Computed values

TaVMn2Ir2Al2 (P-4m2), point defect Mn_{Ta}[0], 32-atom cell, from the pure elements
functional: r2SCAN+rVV10
remark: doubtful: it includes the strain energy of another functional's geometry
energy of formation: 1.76 eV